Simulation summary

crystal, space group, system, theory, calculated electronic band gap [eV]
Na2SnNb3O9, No. 15, ISPIN = 1, DFT-r2SCAN, 0.00